Computed values

1. TiO2 (P42/nmc): GGA-PBE density 4.334 g/cm3, mean NN distance 1.895 Å, unit-cell parameter a 3.394 Å, c 5.314 Å, mean bond length between the Ti site and its 4 nearest neighbours 1.895 Å; vs experiment: TiO2 (phase not stated): density 4.24 g/cm³ (ceramic, true density)
2. BaZrInSi2 (Cmmm): GGA-PBE density 5.361 g/cm3, mean NN distance 2.785 Å, unit-cell parameter a 10.91 Å, lattice parameter b 11.59 Å, c 3.916 Å, mean bond length between the Zr site and its 6 nearest neighbours 2.822 Å